Calculated properties

We ran r2SCAN+rVV10 on a TiNiSn (110) (F-43m)/InP (110) (F-43m) stack and found that its work of separation is 2.56 J/m², its shortest distance across is 2.21 Å and its interface dipole is 0.0606 eV.